Calculated properties

formula	space group	case	functional	remark	result
tetragonal Ni2FeMn	P4/mmm	substitutional Cu on the Ni site (CuNi), dopant: Cu, 6.25%	GGA-PBE	-	net spin magnetisation per cell 59.2 μ_B; maximum local spin moment 3.369 μ_B
NaH	Fm-3m	neutral Na vacancy, 32-atom cell	GGA-PBE	-	net spin magnetisation per cell 1 μ_B; maximum local spin moment 0.025 μ_B
cubic Be4TeO7	F-43m	substitutional Cl on the O site (ClO) (4-fold site), 1 of 28 replaced	SCAN	doubtful	net spin magnetisation per cell 0.405 μ_B; maximum local spin moment 0.030 μ_B
tetragonal Li5Cl4Br	I4/mmm	neutral Li monovacancy (VLi) (next to 6 Cl), supercell of 50 atoms	r²SCAN	doubtful: the moment doesn't fit the electron count, so bands are partly filled on this k-mesh	net spin magnetisation per cell 0.673 μ_B; maximum local spin moment 0.061 μ_B
skutterudite Ru4EuP12	-	substitutional Os on the Ru site (OsRu), 1 of 8 replaced	r²SCAN	-	net spin magnetisation per cell 13.37 μ_B; maximum local spin moment 6.624 μ_B
Ba2SrTi3O9	P4mm	Ga substituting for Ti (site 3 of 3), 1 in 6	r2SCAN+rVV10	doubtful: the moment doesn't fit the electron count, so bands are partly filled on this k-mesh	net spin magnetisation per cell 0.878 μ_B; maximum local spin moment 0.092 μ_B
Ta3VO10	Amm2	neutral O vacancy (site 5 of 6), 28-atom cell	GGA-PBE	-	net spin magnetisation per cell 2 μ_B
rhombohedral ZnPbS2	R3m	substitutional As on the S site (AsS) (3-fold site), 1 of 14 replaced	optB88-vdW	doubtful	net spin magnetisation per cell 0.481 μ_B; maximum local spin moment 0.262 μ_B
tetragonal Ti2ZrPb3O9	P4mm	substitutional Bi on the Pb site (BiPb) (site 3 of 3), 1 of 6 replaced	r²SCAN	doubtful	net spin magnetisation per cell 0.250 μ_B; maximum local spin moment 0.059 μ_B
monoclinic MoWS2Se2	Pm	substitutional vanadium on the Mo site (site 2 of 2), 1 of 4 replaced	PBE+D3(BJ)	doubtful	net spin magnetisation per cell 0.184 μ_B; maximum local spin moment 0.066 μ_B
gray selenium	-	neutral H interstitial defect (H(i)), supercell of 27 atoms	r2SCAN+D3(BJ)	doubtful	net spin magnetisation per cell 0.333 μ_B; maximum local spin moment 0.094 μ_B
monoclinic chromium(II,III) fluoride	C2/c	neutral Cr monovacancy (VCr) (4-fold site), supercell of 28 atoms	r2SCAN+rVV10	-	net spin magnetisation per cell 22 μ_B; maximum local spin moment 3.051 μ_B
trigonal Zn2MgO3	P3m1	neutral Zn monovacancy (VZn) (site 4 of 4), supercell of 36 atoms	GGA-PBE	doubtful: the moment doesn't fit the electron count, so bands are partly filled on this k-mesh	net spin magnetisation per cell 1.751 μ_B; maximum local spin moment 0.299 μ_B
PbGe2SiO8	C2	N substituting for O (site 4 of 4), 12.5% N	PBE+D3	-	net spin magnetisation per cell 1 μ_B; maximum local spin moment 0.986 μ_B
orthorhombic cesium tetrafluorobromate	Immm	neutral F monovacancy (VF) (site 1 of 3), supercell of 24 atoms	GGA-PBE	-	net spin magnetisation per cell 1 μ_B; maximum local spin moment 0.415 μ_B
cubic perovskite strontium metasilicate	-	neutral Si monovacancy (VSi), supercell of 40 atoms	GGA-PBEsol	doubtful: the moment doesn't fit the electron count, so bands are partly filled on this k-mesh	net spin magnetisation per cell 2.666 μ_B; maximum local spin moment 0.165 μ_B
trigonal AlTlPAs	P3m1	substitutional Sn on the As site (SnAs) (next to 1 Al and 3 Tl), dopant: Sn, 12.5%	GGA-PBE	doubtful: the moment doesn't fit the electron count, so bands are partly filled on this k-mesh	net spin magnetisation per cell 0.666 μ_B; maximum local spin moment 0.074 μ_B
Ga2S2Te	I41md	Cd substituting for Ga, 1 in 12	GGA-PBEsol	-	net spin magnetisation per cell 0.979 μ_B; maximum local spin moment 0.168 μ_B
tetragonal HfMgN2	I-42d	substitutional Ga on the Hf site (GaHf), 1 of 8 replaced	GGA-PBE	-	net spin magnetisation per cell 0.998 μ_B; maximum local spin moment 0.119 μ_B
trigonal SnGeSSe3	P3m1	substitutional P on the Se site (PSe) (site 3 of 3), 1 of 12 replaced	HSE	-	net spin magnetisation per cell 1 μ_B; maximum local spin moment 0.295 μ_B
CdZnW2O8	P2	F substituting for O (site 2 of 4), 6.25% F	GGA-PBE	doubtful: the moment doesn't fit the electron count, so bands are partly filled on this k-mesh	net spin magnetisation per cell 0.750 μ_B; maximum local spin moment 0.384 μ_B
β-silicon nitride	P63/m	neutral Si monovacancy (VSi), supercell of 42 atoms	GGA-PBE	doubtful: the moment doesn't fit the electron count, so bands are partly filled on this k-mesh	net spin magnetisation per cell 3.788 μ_B; maximum local spin moment 0.651 μ_B
alpha-PbO2-type germania	-	substitutional Ag on the Ge site (AgGe), dopant: Ag, 12.5%	r2SCAN+rVV10	-	net spin magnetisation per cell 1 μ_B; maximum local spin moment 0.364 μ_B
rhombohedral Hf3Si3N8	R3	substitutional C on the N site (CN) (next to 2 Si), 1 of 16 replaced	GGA-PBE	-	net spin magnetisation per cell 1 μ_B; maximum local spin moment 0.316 μ_B
MgSiO3	C2/m	N substituting for O (site 2 of 3), 1 in 18	LAK	-	net spin magnetisation per cell 1 μ_B; maximum local spin moment 0.577 μ_B
tetragonal bismuth oxide bromide	P4/nmm	neutral Br monovacancy (VBr), supercell of 24 atoms	rSCAN	doubtful: the moment doesn't fit the electron count, so bands are partly filled on this k-mesh	net spin magnetisation per cell 0.773 μ_B; maximum local spin moment 0.066 μ_B
Ge3Si13	Pm	neutral Si vacancy (site 10 of 13), 32-atom cell	DFT-LDA	-	net spin magnetisation per cell 0.002 μ_B; maximum local spin moment 0.000 μ_B
hexagonal LiMgP	P-62m	substitutional Te on the P site (TeP) (next to 3 Li and 6 Mg), dopant: Te, 11.1%	GGA-PBE	doubtful	net spin magnetisation per cell 0.333 μ_B; maximum local spin moment 0.010 μ_B
w-boron nitride	-	neutral B monovacancy (VB), supercell of 48 atoms	r2SCAN+rVV10	-	net spin magnetisation per cell 3 μ_B; maximum local spin moment 0.474 μ_B
orthorhombic Al2Ga2SbPAs2	Fmm2	neutral Ga monovacancy (VGa), supercell of 32 atoms	GGA-PBEsol	doubtful	net spin magnetisation per cell 0.209 μ_B; maximum local spin moment 0.025 μ_B
CdCl2-type nickel(II) chloride	-	substitutional Se on the Cl site (SeCl), doped with 12.5% selenium and biaxially strained by -4.5% in the (0001) plane	PBE+D3(BJ)	-	net spin magnetisation per cell 7 μ_B; maximum local spin moment 1.410 μ_B
2H-WSSe	-	substitutional Cl on the S site (ClS), 1 of 8 replaced	GGA-PBE	doubtful	net spin magnetisation per cell 0.000 μ_B; maximum local spin moment 0.000 μ_B